ZnSc2Se4, sheet
functional: DFT-PBEsol
electron affinity: 4.39 eV

monoclinic HfMoSe4 in P2/m
functional: PBE+D3(BJ)
density of states within about 0.2 eV of the Fermi level: 0.591 states/eV per atom

monoclinic Y2GeSiO7 in Cm, -1.5% uniaxial strain along [001]
functional: DFT-PBE
lattice constant a: 7.006 Å
lattice constant b: 9.210 Å
lattice constant c: 4.820 Å
density: 4.265 g/cm³
mean distance to the nearest neighbour: 1.794 Å
shortest distance from Si to its first shell of neighbours: 1.644 Å

monoclinic NbVO5 in Cm, -2.4% biaxial strain in the (001) plane
functional: DFT-PBEsol
mean electron effective mass: 1.48 m_e

monoclinic ordered Ga0.2Al0.8As in Cm, -3% uniaxial strain along [001]
functional: DFT-PBEsol
computed smallest direct gap: 1.405 eV

orthorhombic YZrNO2 in Pmma
functional: DFT-r2SCAN
volume: 13.9 Å³/atom

tetragonal ordered Si1.5Ge0.5C in I-4m2
functional: DFT-PBE
density of states within about 0.2 eV of the Fermi level: 0.196 states/eV per atom

zinc-blende SnC in F-43m
functional: DFT-r2SCAN
computed smallest direct gap: 1.044 eV